DFT results

In3Ta3O6(BO3)2 in P-62m, no. 189 by DFT-HSE06 -> computed lowest direct bandgap 2.44 eV
BaAuTeF in P4/nmm, no. 129 by DFT-HSE06 -> computed lowest direct bandgap 1.46 eV
LiAsTe2 in R-3m, no. 166 by DFT-HSE06 -> computed lowest direct bandgap 1.63 eV
LuCuSe2 in P2/m, no. 10 by DFT-HSE06 -> computed lowest direct bandgap 2.01 eV